DFT results

Cd7MgSSe7 (P3m1, trigonal) by DFT-PBEsol → electron effective mass m* 0.08 mₑ
Al3AsSb2 (P-4m2, tetragonal) by OFR2 → electron effective mass m* 0.19 mₑ
Al2InSc2N5 (R-3m, rhombohedral) by DFT-HSE06 → electron effective mass m* 0.45 mₑ
Li2BeSi (F-43m) by DFT-r2SCAN → electron effective mass m* 0.41 mₑ
ZnAg2SiS2Se2 (Fmm2, orthorhombic) by DFT-PBEsol → electron effective mass m* 0.12 mₑ
Hf3TeSe8 (R-3m) by r2SCAN-L → electron effective mass m* 0.51 mₑ
BiGaSO6 (P312) by r2SCAN+D3(BJ) → electron effective mass m* 0.71 mₑ
MgLi2Cl4 (Cmmm, orthorhombic) by BLYP → electron effective mass m* 0.41 mₑ
KGeAs (P3m1, trigonal) by PBEsol+D3 (remark: doubtful: the gap is so narrow that the bands may be inverted) → electron effective mass m* 0.11 mₑ
Na2BF5 (I41/amd) by DFT-PBEsol → electron effective mass m* 0.65 mₑ
KRbP2F8 (C2, monoclinic) by DFT-r2SCAN → electron effective mass m* 1.61 mₑ
CdMg2TeO6 (R3, rhombohedral) by PBEsol+D3 → electron effective mass m* 0.33 mₑ
Sb4SSe3Te2 (R3m) by HSE06+D3(BJ) → electron effective mass m* 0.28 mₑ
RhZnInO4 (Imma, orthorhombic) by DFT-PBEsol → electron effective mass m* 0.49 mₑ
BeLi2S2 (Ibam, orthorhombic) by optB88-vdW → electron effective mass m* 0.85 mₑ
In2Mg2I3BrCl2 (Fmmm, orthorhombic) by BEEF-vdW → electron effective mass m* 0.29 mₑ
Zn2NaKP2 (P-3m1, trigonal) by DFT-PBEsol → electron effective mass m* 0.14 mₑ
BiGa2Cs2AsO (Cm, monoclinic) by DFT (LDA) → electron effective mass m* 0.21 mₑ
Mg2Hg2STe3 (Pmm2) by r2SCAN-L → electron effective mass m* 0.11 mₑ
B4PAsSb2 (Amm2, orthorhombic) by DFT-PBEsol → electron effective mass m* 0.31 mₑ
BeCsSb (P-6m2, hexagonal) by AM05 (remark: doubtful) → electron effective mass m* 0.37 mₑ
BiZnSrNa (F-43m, cubic) by DFT-HSE06 → electron effective mass m* 0.19 mₑ
TlLi2AsO4 (I-42m, tetragonal) by DFT-PBEsol → electron effective mass m* 0.79 mₑ
Ga5P3Se3 (Pmm2, orthorhombic) by SCAN+rVV10 → electron effective mass m* 0.21 mₑ